{"formula": "PdCu7", "sg": "Cmmm", "xc": "DFT (r2SCAN)", "ΔEf [eV per atom]": -0.05}
{"formula": "InPd2Th2", "sg": "P4/mbm, tetragonal", "xc": "DFT (r2SCAN)", "ΔEf [eV per atom]": -0.84}
{"formula": "Cr2O11Ta2", "sg": "R-3m, rhombohedral", "xc": "r²SCAN+U+rVV10", "ΔEf [eV per atom]": -2.29}
{"formula": "Ti4GaC2", "sg": "P63/mmc", "xc": "DFT (r2SCAN)", "ΔEf [eV per atom]": -0.80}
{"formula": "ordered CdTe0.75Se0.25", "sg": "Pmm2, orthorhombic", "xc": "HSE06+D3", "ΔEf [eV per atom]": -0.52}
{"formula": "Hf5MnRu4", "sg": "P4/mmm, tetragonal", "xc": "DFT (r2SCAN)", "ΔEf [eV per atom]": -0.69}
{"formula": "rock-salt VC", "sg": "Fm-3m", "xc": "DFT (r2SCAN)", "ΔEf [eV per atom]": -0.53, "experimental value": "formation enthalpy = -24.35 kcal/mol (298 K, sample of questionable purity and stoichiometry, combustion calorimetry)"}
{"formula": "As4CdGa4S", "sg": "I-4, tetragonal", "xc": "DFT (r2SCAN)", "ΔEf [eV per atom]": -0.43}